compound, system, method, remark, host-band free-carrier count per dopant
"cubic SiC (3C, F-43m) with 3.12% of the carbon atoms replaced by titanium (1.5×10²¹ cm⁻³)", "periodic array of neutral dopants, at the undoped r2SCAN lattice, site symmetry 3m, no spin-orbit coupling", TASK on r2SCAN geometries, not checked against measurements, 0.00
GaAs (F-43m) with F on 6.25% of the As sites (1.4×10²¹ cm⁻³), "periodic array of neutral dopants, at the undoped r2SCAN lattice, site symmetry mm2, no spin-orbit coupling", LAK on r2SCAN geometries, not checked against measurements; the host is distorted throughout the cell; one dopant per cell can't show mixed charge states, 0.00
"B-substituted GaAs (F-43m, 1.56% B occupancy on the Ga site, 3.4×10²⁰ cm⁻³)", "periodic array of neutral dopants, at the undoped r2SCAN lattice, no spin-orbit coupling", TASK on r2SCAN geometries, not checked against measurements, 0.00
4H polytype of SiC (P6₃mc) with sulfur substituted for 6.25% of its carbon atoms (3.0×10²¹ dopants per cm³), "periodic array of neutral dopants, site beside 4 Si (hexagonal), at the undoped r2SCAN lattice, site symmetry 3m, no spin-orbit coupling", DFT-r2SCAN, "not checked against measurements; the structure may be peculiar to so small a cell; another form is close in energy, and other methods may prefer it; one dopant per cell can't show mixed charge states", 0.00
"HfS2:As (space group P-3m1) with As substituting 1.04% of S, [As_S] = 3.1×10²⁰ cm⁻³", "bulk layered crystal, periodic array of neutral dopants, at the undoped r2SCAN+rVV10 lattice, no spin-orbit coupling", LAK on r2SCAN+rVV10 geometries, not checked against measurements; one dopant per cell can't show mixed charge states, 0.00
"heavily In-doped diamond (Fd-3m, doping concentration 2.8 × 10²¹ cm⁻³, 1.56% of C lattice sites)", "periodic array of neutral dopants, at the undoped r2SCAN lattice, no spin-orbit coupling", LAK on r2SCAN geometries, not checked against measurements; one dopant per cell can't show mixed charge states, 0.00
GaAs (space group F-43m) doped with Zr to 1.4×10²¹ cm⁻³ (6.25% substitution of Ga), "periodic array of neutral dopants, at the undoped r2SCAN lattice, no spin-orbit coupling", TASK on r2SCAN geometries, not checked against measurements; one dopant per cell can't show mixed charge states, 0.00
"O-substituted AlSb (F-43m, 3.12% O occupancy on the Sb site, 5.4×10²⁰ cm⁻³)", "periodic array of neutral dopants, at the undoped r2SCAN+rVV10 lattice, site symmetry 3m, no spin-orbit coupling", DFT-r2SCAN, not checked against measurements; one dopant per cell can't show mixed charge states, 0.00